We ran HSE on a carbon–vacancy defect pair (C$_\text{Si}$–Vac$_\text{Si}$) in beta-Si$_{3}$N$_{4}$ (charge 0, spin 1, about C1 symmetry, nucleus: N with 1 N at 1.37 Å and 2 Si at 1.84 to 1.85 Å, 3.71 Å from the atom with the most spin) (remark: the ground state is unsure) and found that its ¹⁴N isotropic hyperfine coupling constant is 15.7 MHz, its nitrogen-14 anisotropic hyperfine parameter (A∥ − a)/2 is 11.2 MHz, its ¹⁴N nuclear quadrupole coupling constant is 3.79 MHz, its asymmetry parameter η is 0.13, its net spin within the atom's Voronoi cell is 0.409 electrons and its site-projected net spin of s character (PAW sphere) is 0.016 electrons.